First-principles data

Compound & Space group & System & Method & Substitutional energy [eV] \\
\hline
MoO$_{12}$W$_{3}$ & P4 & substitutional Nb on the W site (site 1 of 3), 1 in 6 & PET-MAD-S 1.6 (machine-learned potential) & -0.07 \\